Task: estimate the r2SCAN on HSE06 geometries result for S on Si's site next to a vacancy of Si in diamond cubic Si (space group Fd-3m) (charge +1, spin 1/2, about Cs symmetry, nucleus: Si with 4 Si at 2.35 to 2.36 Å, 3.81 Å from the atom with the most spin) (remark: the isotropic part lacks core polarization).
Answer: isotropic part of the ²⁹Si hyperfine tensor -27.8 MHz and anisotropic ²⁹Si hyperfine constant b (A∥ = a + 2b) -4.80 MHz

Task: estimate the DD-PBE0 on HSE06 geometries result for Si on Hf's site in HfZrO4 (space group Pc) (polar orthorhombic phase, Hf and Zr in alternate (001) planes, charge +1, spin 1/2, about C1 symmetry, nucleus: Si with 4 O at 1.62 to 1.70 Å and 1 Zr at 2.94 Å, part of the defect, 3.3 Å from the atom with the most spin) (remark: the isotropic part lacks core polarization).
Answer: isotropic part of the ²⁹Si hyperfine tensor 0.55 MHz and anisotropic ²⁹Si hyperfine constant b (A∥ = a + 2b) -0.34 MHz

Task: estimate the r2SCAN on HSE06 geometries result for a C substitutional on Si in β-N₄Si₃ (space group P6₃/m) (charge -1, spin 1/2, about C1 symmetry, nucleus: Si with 4 N at 1.72 to 1.79 Å, 3.0 Å from the atom with the most spin) (remark: this charge is never the stable one; the isotropic part lacks core polarization).
Answer: isotropic part of the ²⁹Si hyperfine tensor -70.1 MHz and anisotropic ²⁹Si hyperfine constant b (A∥ = a + 2b) -4.05 MHz

Q: What does HSE06 hybrid DFT give for a complex of the Si vacancy and a P substitutional on Ge in zinc-blende GeSi (space group F4̄3m) (an ordered alloy, charge -2, spin 1/2, about Cs symmetry, nucleus: Si with 4 Ge at 2.41 to 2.47 Å, 2.47 Å from the atom with the most spin, mean of 2 alike) (remark: the isotropic part lacks core polarization)?
A: The isotropic part of the ²⁹Si hyperfine tensor is -60.3 MHz and the anisotropic ²⁹Si hyperfine constant b (A∥ = a + 2b) is -7.41 MHz.

Q: What does r2SCAN on HSE06 geometries give for a complex of the H interstitial and a Sn substitutional on Si in low quartz (O₂Si) (charge 0, spin 1/2, about C1 symmetry, nucleus: Si with 4 O at 1.59 to 1.62 Å, 3.3 Å from the atom with the most spin) (remark: the isotropic part lacks core polarization)?
A: The isotropic part of the ²⁹Si hyperfine tensor is -9.48 MHz and the anisotropic ²⁹Si hyperfine constant b (A∥ = a + 2b) is -1.49 MHz.

Q: What does PBEsol on HSE06 geometries give for a complex of the C vacancy and an As substitutional on Si in 4H-CSi (4H polytype, charge +2, spin 1/2, on the hexagonal site of C and the hexagonal site of Si, about C3v symmetry, nucleus: Si with 4 C at 1.87 to 1.90 Å, 3.15 Å from the atom with the most spin, mean of 3 alike) (remark: the isotropic part lacks core polarization)?
A: The isotropic part of the ²⁹Si hyperfine tensor is -10.4 MHz and the anisotropic ²⁹Si hyperfine constant b (A∥ = a + 2b) is -1.97 MHz.

Task: estimate the r2SCAN on HSE06 geometries result for a vacancy of Si in HfSiO4 (space group I41/amd) (charge -2, spin 1, about C2 symmetry, nucleus: Si with 4 O at 1.62 to 1.63 Å, 3.4 Å from the atom with the most spin, mean of 2 alike) (remark: this charge is never the stable one; the isotropic part lacks core polarization).
Answer: isotropic part of the ²⁹Si hyperfine tensor 0.21 MHz and anisotropic ²⁹Si hyperfine constant b (A∥ = a + 2b) -0.24 MHz